DFT results

## Ta4FeP (space group P4/mcc), (001) surface, ending in half a plane of FeP over 4 Ta
r²SCAN results
electron work function: 4.35 eV

## CdZnS2 (space group Pna21), N on S's site, site 4a at 0.07 0.61 0.64, in the growth that favours it most
r2SCAN with HSE06 band edges results
remark: further charges may be stable
E_form at the VBM (q = +2): 2.80 eV
E_form at the VBM (q = +1): 3.02 eV
E_form at the VBM (q = 0): 3.14 eV
E_form at the VBM (q = -1): 3.86 eV

## BO2SeY (space group Cmc21, orthorhombic), (110)-oriented surface, top layer Se, then Y, from the bulk band edges
r²SCAN results
VBM depth below vacuum: 5.55 eV

## BaBPO5 (space group P3221), (21-30) surface, ending in O (out of BO2) over BaPO2 (out of Ba2BP2O2), O, half a plane of O, BaP, BO (out of BO2), O, 2 O (out of 3 O), O, BO2, BaBPO2 (out of Ba2BP2O2), O, half a plane of O and BaP, from the bulk band edges
HSE06 results
electron affinity (EA): 0.53 eV

## 2H-NbSe2 (space group P63/mmc), (0001) surface, ending in Se over Nb
r2SCAN+rVV10 results
outward relaxation of surface Se atoms relative to the slab center: 0.01 Å

## Ag2In2S5Zn (space group Cm, monoclinic), electron self-trapping
r²SCAN results
remark: no self-trapped carrier was found
polaron stabilization energy: 0.00 eV

## Pb5ZrTi4O15 (space group Cmm2), Pb on Zr's site
r2SCAN with HSE06 band edges results
PL band width W(300 K) for hole capture by the -2 state: 0.60 eV

## Al2Se3 (space group Cc), interstitial Al
HSE06 results
remark: further charges may be stable
(3+/+) CTL below the CBM: 1.69 eV
(+/-) CTL above the VBM: 2.64 eV
(+/-) CTL below the CBM: 0.32 eV

## hexagonal tantalum diboride, isolated Cu solute atom
r²SCAN results
remark: it replaces B; with a chemical potential of -0.46 eV for the replaced atom
ΔH_sol (elemental solute reference): 0.50 eV

## AgBa2MoO6 (space group C2/m, monoclinic), (20-1)-oriented surface, top layer BaO2, then O
r²SCAN results
electron work function: 4.52 eV

## La5OSi3 (space group I4/mcm, tetragonal), (101)-oriented surface, top layer La, then La and Si and, on the other side, top layer La, then Si
r²SCAN results
avg. surface energy γs: 0.95 J m-2
tensile surface stress averaged over both faces and all in-plane directions: 0.4 N/m

## TlFe2S2 (space group Cmcm), (011) surface, ending in S over S and Tl2Fe4
r²SCAN results
half the trace of the surface stress tensor (tensile positive): 0.3 N/m